Formula, Symmetry, Theory, Result
HfGa7, Fm-3m, DFT-r2SCAN, mean Bader effective charge QB of Hf 1.33 e; mean Bader effective charge QB of Ga -0.19 e
Bi2Hg3S2Cl8, C2/m, r²SCAN+rVV10, bulk modulus B 32.4 GPa
Cs2NaVH6, P-3m1, DFT-r2SCAN, heat of formation -0.2 eV per atom
CdI2-type vanadium diiodide, P-3m1, r²SCAN+U+rVV10, magnetic moment per atom 0.0 Bohr magnetons per atom
La2In, Pnma, DFT-r2SCAN, volume magnetization μ0M 0.10 T; DOS spin polarization at EF 51 %
CoRuS2, P-4m2, r²SCAN+rVV10, 11 component of the elastic stiffness tensor in Voigt notation 199 GPa; 12 component of the elastic stiffness tensor in Voigt notation 112 GPa; 13 component of the elastic stiffness tensor in Voigt notation 22.3 GPa; 33 component of the elastic stiffness tensor in Voigt notation 42.7 GPa; 44 component of the elastic stiffness tensor in Voigt notation 15.2 GPa; 66 component of the elastic stiffness tensor in Voigt notation 136 GPa
Sc4W2Ge3C3, C2/c, DFT-r2SCAN, scandium 3d occupation number per atom 1.9; centroid of the occupied Sc 3d PDOS (EF = 0) -2.82 eV; tungsten 5d occupation number per atom 4.8; centroid of the occupied W 5d PDOS (EF = 0) -3.53 eV; germanium 4s occupation number per atom 1.5; centroid of the occupied Ge 4s PDOS (EF = 0) -8.86 eV
Nb2FePd, P4/mmm, DFT-r2SCAN, volume magnetization μ0M 0.27 T; DOS spin polarization at EF 24 %